Calculated properties

bare Ru(0001), W atom (in Cl3W; bonded to 3 Cl, and to 4 Ru of the surface) of the adsorbed product of the step WCl4* → WCl3* + Cl* (earlier: WCl5 dissociates at its bond to Cl), coverage 0.99 per nm² | r2SCAN+rVV10 (remark: the product may have lower forms) | shortest bond length W-Cl 2.32 Å | longest bond length W-Cl 2.57 Å | shortest bond length W-Ru (to the surface) 2.32 Å | longest bond length W-Ru (to the surface) 3.02 Å | height above the adsorbate-free surface's top heavy atom 1.9 Å